Calculated properties

Mn4Al11 in P-1 | r2SCAN | average interband ε₂ between 800 and 2500 nm 28
Al2BrSr2 in R-3m, #166 | r²SCAN+rVV10 | average interband ε₂ between 800 and 2500 nm 6.5